{"formula": "α-cristobalite SiO₂(101) slab with 4.9 single Si–OH groups per square nanometer of surface", "case": "reaction O-SiH2(NHtBu)* + NH2 → O-SiH(NHtBu)* + NH3 (hydrogen abstraction by a radical; following O-H* + SiH2(NHtBu)2 → O-SiH2(NHtBu)* + tBuNH2; the grafted Si is bonded to one O of the surface), 1.63 nm² surface cell", "xc": "RPBE//r²SCAN+rVV10", "remark": "not checked against measurements; no other adsorption site was searched", "E_ads before reaction (negative = bound) [eV]": -0.10}